Calculated properties

[DFT (r2SCAN)] CaCu2Si2 (space group I4/mmm): calcium 3d density of states at the Fermi energy per eV per calcium atom = 0.24, copper 3d density of states at the Fermi energy per eV per copper atom = 0.12, silicon 3p density of states at the Fermi energy per eV per silicon atom = 0.36
[DFT (r2SCAN)] Y2Au8Ga (space group Immm): yttrium 4d density of states at the Fermi energy per eV per yttrium atom = 0.63, gold 5d density of states at the Fermi energy per eV per gold atom = 0.061, gallium 4s density of states at the Fermi energy per eV per gallium atom = 0.12, gallium 4p density of states at the Fermi energy per eV per gallium atom = 0.36